Simulation summary

[rev-vdW-DF2] adsorbed NiCl2 on Ni/Si-terminated NiSi(111): shortest bond from adsorbate Ni to surface Si = 2.27 Å, shortest bond from adsorbate Ni to surface Ni = 2.55 Å, shortest bond from adsorbate Cl to surface Ni = 2.38 Å, shortest bond from adsorbate Cl to surface Si = 2.16 Å, longest Ni-Cl bond length within the adsorbate = 2.45 Å
[rev-vdW-DF2] Ni(CO)2 adsorbate on NiSi2(111), Si-terminated: shortest bond from adsorbate Ni to surface Si = 2.44 Å, shortest bond from adsorbate Ni to surface Ni = 2.44 Å, Ni-C bond length within the adsorbate = 1.78 Å, C-O bond length within the adsorbate = 1.15 Å
[rev-vdW-DF2] Ni(CH3CH(CH3)NC(CH3)NC(CH3)CH3) adsorbed on Ni-terminated δ-Ni2Si(100) (axes b < a < c): shortest bond from adsorbate Ni to surface Si = 2.27 Å, shortest bond from adsorbate Ni to surface Ni = 2.44 Å, shortest bond from adsorbate C to surface Ni = 2.06 Å, shortest bond from adsorbate N to surface Ni = 1.88 Å, longest C-C bond length within the adsorbate = 1.53 Å, longest C-N bond length within the adsorbate = 1.48 Å